Simulation summary

| Formula | Space group | experimental value | Theory | Result |
|---|---|---|---|---|
| PtBe₂Se₃ | #115 | - | DFT-r2SCAN | volumetric elastic modulus 89 GPa; modulus of rigidity (G) 38 GPa; modulus of elasticity 101 GPa |
| ZrVO3(PO4) | R-3 | - | DFT-r2SCAN | volume per atom 17.4 Å³ per atom |
| potassium calcium trichloride | #160 | KCaCl3 (chlorocalcite, Pnma): density = 2.155 g/cm³ (X-ray cell) | DFT-HSE06 | theoretical smallest valence-to-conduction band separation at the same k-point 6.40 eV; calculated density 1.95 g/cc; E_compound − E_competing phases 44 meV per atom |
| B2 ZnAu | - | - | DFT-r2SCAN | magnetization M 0.00 Bohr magnetons per atom |